r2SCAN+rVV10 predicts that monoclinic (P21/c) ZrO2 with Y on 6.25% of the cation sites and Nb on 6.25% of the cation sites (stress-free, one quasi-random Zr28Y2Nb2O64 cell) (remark: not checked against measurements) has a theoretical band gap (counting any defect levels) of 3.54 eV.
HSE06 on r2SCAN+rVV10 geometries gives polar orthorhombic (Pca21) HfO2 with Al on 6.25% of the cation sites and compensating vacancies on 1.56% of the O sites ((001) film at -1% biaxial strain, one quasi-random Hf30Al2O63 cell) (remark: not checked against measurements) a theoretical band gap (counting any defect levels) of 5.45 eV.
HSE06 on r2SCAN+rVV10 geometries predicts that polar orthorhombic (Pca21) HfO2 with Sr on 3.12% of the cation sites and compensating vacancies on 1.56% of the O sites ((001) layer under equibiaxial strain of 0%, one Hf31SrO63 special quasi-random cell, domain-wall-free polarization reversal through the tetragonal phase) (remark: the tetragonal structure is distorted) has a theoretical band gap (at the transition state) of 5.76 eV.
HSE06 gives Cd-doped monoclinic HfO2 (P21/c) with Cd on 6.25% of cation sites and charge-compensating vacancies on 3.12% of O sites (fully relaxed, single Hf30Cd2O62 SQS) (remark: not checked against measurements) a theoretical band gap (counting any defect levels) of 4.83 eV.
HSE06 on r2SCAN+rVV10 geometries predicts that Ba-doped tetragonal (P42/nmc) Hf0.5Zr0.5O2 with Ba on 3.12% of cation sites and compensating vacancies on 1.56% of O sites (Zr16Hf15BaO63 SQS supercell, one configuration, matched to the polar phase's (001) plane at -3% biaxial strain, own lowest-energy orientation) (remark: not checked against measurements; the tetragonal cell is distorted, and is tetragonal only on average) has a theoretical band gap (counting any defect levels) of 5.62 eV.
LDA gives zinc blende ZnO with uncompensated vacancies on 4.17% of the O sites (stress-free, Zn48O46 cell) (remark: the same calculation in HSE06 missed its lab check) a theoretical band gap (counting any defect levels) of 1.27 eV.
HSE06 on r2SCAN+rVV10 geometries gives Ca-doped tetragonal (P42/nmc) ZrO2 with Ca on 3.12% of cation sites and compensating vacancies on 1.56% of O sites (Zr31CaO63 SQS supercell, one configuration, matched to the polar phase's (001) plane at -3% biaxial strain, own lowest-energy orientation) (remark: not checked against measurements) a theoretical band gap (counting any defect levels) of 5.40 eV.
r2SCAN+rVV10 predicts that TiO2:Bi (rutile, 2 Bi_Ti + 1 V_O in 12 f.u.) (lowest in energy of the configurations tested, no applied stress, space group Pm) (remark: not checked against measurements; the rutile cell is partly reconstructed; the rutile cell can't hold a distortion that may lower it; its symmetry isn't settled) has a theoretical band gap of 2.50 eV.
LDA gives antipolar Pbca-Hf0.5Zr0.5O2 with 6.25% of the host cations replaced by gallium and 6.25% by tantalum (fully relaxed, single Hf14Zr14Ga2Ta2O64 SQS) (remark: not checked against measurements) a theoretical band gap (counting any defect levels) of 3.64 eV.
HSE06 on r2SCAN+rVV10 geometries predicts that anatase TiO2:La,Mo (2 La and 1 Mo at Ti sites, 8-formula-unit cell) (relaxed to zero stress, lowest-energy configuration sampled, SG P1) (remark: not checked against measurements; the anatase cell is probably only metastable; the anatase cell is partly reconstructed) has a theoretical band gap of 3.59 eV.
HSE06 on r2SCAN+rVV10 geometries gives polar orthorhombic (Pca21) Hf0.25Zr0.75O2 with uncompensated vacancies on 4.69% of the O sites (stress-free, one quasi-random Zr24Hf8O61 cell) (remark: not checked against measurements) a theoretical band gap (counting any defect levels) of 2.16 eV.
HSE06 on r2SCAN+rVV10 geometries predicts that antipolar orthorhombic (Pbca) Hf0.5Zr0.5O2 with Y on 12.5% of the cation sites and Ta on 12.5% of the cation sites (stress-free, one quasi-random Hf12Zr12Y4Ta4O64 cell) (remark: not checked against measurements) has a theoretical band gap (counting any defect levels) of 5.11 eV.